Calculated properties

r2SCAN run on Al16Ru7Sc6 in Fm-3m finished: reflectance (450 nm) = 41 %, reflectance (550 nm) = 49 %, reflectance (633 nm) = 52 %, reflectance (650 nm) = 55 %
r2SCAN run on Ti8C4ON3 in R-3m finished: reflectance (450 nm) = 33 %, reflectance (550 nm) = 29 %, reflectance (633 nm) = 32 %, reflectance (650 nm) = 35 %
r2SCAN run on SnZn2Mg6 in Immm finished: reflectance (450 nm) = 80 %, reflectance (550 nm) = 79 %, reflectance (633 nm) = 78 %, reflectance (650 nm) = 78 %
r²SCAN+rVV10 run on Ag3Te2 in P4mm finished: reflectance (450 nm) = 35 %, reflectance (550 nm) = 28 %, reflectance (633 nm) = 20 %, reflectance (650 nm) = 17 %
r2SCAN run on Mg2BiS in R-3m finished: reflectance (450 nm) = 39 %, reflectance (550 nm) = 47 %, reflectance (633 nm) = 44 %, reflectance (650 nm) = 43 %
r²SCAN+rVV10 run on Ti3ZrSe8 in R-3m finished: reflectance (450 nm) = 26 %, reflectance (550 nm) = 32 %, reflectance (633 nm) = 47 %, reflectance (650 nm) = 50 %
r2SCAN run on InZn5Ag7 in Imm2 finished: reflectance (450 nm) = 78 %, reflectance (550 nm) = 78 %, reflectance (633 nm) = 79 %, reflectance (650 nm) = 79 %
r2SCAN run on PaAs2 in P4/nmm finished: reflectance (450 nm) = 52 %, reflectance (550 nm) = 58 %, reflectance (633 nm) = 53 %, reflectance (650 nm) = 53 %
r2SCAN run on Zr3RhSe in Cmcm finished: reflectance (450 nm) = 43 %, reflectance (550 nm) = 51 %, reflectance (633 nm) = 53 %, reflectance (650 nm) = 55 %
r2SCAN run on In6PtCa in P4/mmm finished: reflectance (450 nm) = 67 %, reflectance (550 nm) = 65 %, reflectance (633 nm) = 62 %, reflectance (650 nm) = 61 %
r2SCAN run on Ga6Ni6La in Immm finished: reflectance (450 nm) = 47 %, reflectance (550 nm) = 50 %, reflectance (633 nm) = 57 %, reflectance (650 nm) = 59 %
r²SCAN+rVV10 run on Ba2TiSeS3 in Immm finished: reflectance (450 nm) = 32 %, reflectance (550 nm) = 42 %, reflectance (633 nm) = 41 %, reflectance (650 nm) = 39 %
r2SCAN run on Sr2Rh5Sn4 in Fmmm finished: reflectance (450 nm) = 43 %, reflectance (550 nm) = 49 %, reflectance (633 nm) = 55 %, reflectance (650 nm) = 56 %
r²SCAN+U run on RhMnO4 in Cmmm finished: reflectance (450 nm) = 35 %, reflectance (550 nm) = 34 %, reflectance (633 nm) = 36 %, reflectance (650 nm) = 37 %
r2SCAN run on PtNbTa3 in P21/m finished: reflectance (450 nm) = 54 %, reflectance (550 nm) = 60 %, reflectance (633 nm) = 63 %, reflectance (650 nm) = 64 %
r2SCAN run on Al3Ir2Mg in Cmmm finished: reflectance (450 nm) = 29 %, reflectance (550 nm) = 40 %, reflectance (633 nm) = 51 %, reflectance (650 nm) = 53 %
r2SCAN run on IrSrO3 in C2/c finished: reflectance (450 nm) = 30 %, reflectance (550 nm) = 31 %, reflectance (633 nm) = 34 %, reflectance (650 nm) = 34 %
r2SCAN run on Zn2Ni3Sr2 in C2/m finished: reflectance (450 nm) = 54 %, reflectance (550 nm) = 55 %, reflectance (633 nm) = 56 %, reflectance (650 nm) = 57 %
r2SCAN run on La3N2S in P-3m1 finished: reflectance (450 nm) = 23 %, reflectance (550 nm) = 16 %, reflectance (633 nm) = 8 %, reflectance (650 nm) = 7 %
r2SCAN run on Co4EuLiP4 in P4/mmm finished: reflectance (450 nm) = 42 %, reflectance (550 nm) = 49 %, reflectance (633 nm) = 52 %, reflectance (650 nm) = 52 %
r2SCAN run on CuRh5Ti4 in P4/mmm finished: reflectance (450 nm) = 52 %, reflectance (550 nm) = 50 %, reflectance (633 nm) = 51 %, reflectance (650 nm) = 50 %
r2SCAN run on Pt5Rh5W2 in C2/m finished: reflectance (450 nm) = 69 %, reflectance (550 nm) = 70 %, reflectance (633 nm) = 70 %, reflectance (650 nm) = 69 %
r2SCAN run on GaPd8Sb2 in C2/m finished: reflectance (450 nm) = 50 %, reflectance (550 nm) = 57 %, reflectance (633 nm) = 60 %, reflectance (650 nm) = 60 %
r2SCAN run on CuAu5Si in P4/mmm finished: reflectance (450 nm) = 53 %, reflectance (550 nm) = 70 %, reflectance (633 nm) = 79 %, reflectance (650 nm) = 79 %
r²SCAN+rVV10 run on PdTlSe in C2/m finished: reflectance (450 nm) = 48 %, reflectance (550 nm) = 49 %, reflectance (633 nm) = 50 %, reflectance (650 nm) = 50 %
r2SCAN run on RuWB4 in P-6m2 finished: reflectance (450 nm) = 46 %, reflectance (550 nm) = 42 %, reflectance (633 nm) = 41 %, reflectance (650 nm) = 41 %
r2SCAN run on IrSrN in P42/mmc finished: reflectance (450 nm) = 42 %, reflectance (550 nm) = 34 %, reflectance (633 nm) = 58 %, reflectance (650 nm) = 59 %
r²SCAN+rVV10 run on La4GaTe2Se in P2/m finished: reflectance (450 nm) = 23 %, reflectance (550 nm) = 29 %, reflectance (633 nm) = 31 %, reflectance (650 nm) = 32 %
r2SCAN run on V2ZrScSb2 in I4mm finished: reflectance (450 nm) = 44 %, reflectance (550 nm) = 46 %, reflectance (633 nm) = 50 %, reflectance (650 nm) = 51 %
r2SCAN run on ZnPtRh in Pm finished: reflectance (450 nm) = 59 %, reflectance (550 nm) = 65 %, reflectance (633 nm) = 70 %, reflectance (650 nm) = 71 %
r2SCAN run on Mg2YCa in Fm-3m finished: reflectance (450 nm) = 52 %, reflectance (550 nm) = 50 %, reflectance (633 nm) = 50 %, reflectance (650 nm) = 53 %
r2SCAN run on InPt2ScSr in I-4m2 finished: reflectance (450 nm) = 41 %, reflectance (550 nm) = 45 %, reflectance (633 nm) = 45 %, reflectance (650 nm) = 44 %